First-principles data

r²SCAN gives Na2CdGe2S6 (Cc) a CBM effective mass of 0.69 m₀.

r²SCAN gives MgPt2Cu (I4/mmm) a width of the photon-energy range with hyperbolic dispersion of 0.00 eV and an average interband ε₂ between 800 and 2500 nm of 27.

r²SCAN predicts that CaSc4Se5 (C2/m) has a R(450 nm) of 9 %, a R(550 nm) of 22 %, a R(633 nm) of 50 % and a R(650 nm) of 54 %.

r²SCAN predicts that Sr2BiVO6 (Cmc21) has a main component V_zz of the EFG tensor at Sr of -5.28 ×10²¹ V/m², an EFG asymmetry parameter η at the Sr site of 0.88, a size of the Sr NMR quadrupolar coupling C_Q of 38.9 MHz, a highest ν_NQR(Sr) of 6.06 MHz, a main component V_zz of the EFG tensor at Bi of -31.3 ×10²¹ V/m² and an EFG asymmetry parameter η at the Bi site of 0.38.

r²SCAN+U gives NiInPuO6 (P-31c) a main component V_zz of the EFG tensor at Ni of -1.02 ×10²¹ V/m², an EFG asymmetry parameter η at the Ni site of 0.00, a size of the Ni NMR quadrupolar coupling C_Q of 3.98 MHz, a highest ν_NQR(Ni) of 1.99 MHz, a main component V_zz of the EFG tensor at In of -0.59 ×10²¹ V/m² and an EFG asymmetry parameter η at the In site of 0.00.

r²SCAN+U+rVV10 predicts that Fe2TcBr8 (C2/m) has an n-type DOS effective mass of 7.6 m₀, an effective DOS N_c (T = 300 K) of 5.3e+20 cm^-3, an energy separation to the next conduction band of the same spin of 0.01 eV, an effective mass of a hole (m*_h) of 9.2 m₀, a m_dh* of 9.5 m₀ and a valence-band effective DOS at 300 K of 7.4e+20 cm^-3.

HSE06 gives Ba2LaFeO5 (P21/c) a calculated min. direct gap of 4.43 eV.

r²SCAN+U+rVV10 gives Fe2ICl6 (C2/c) an electronic density of states at the Fermi level N(E_F) of 0.11 per eV per atom.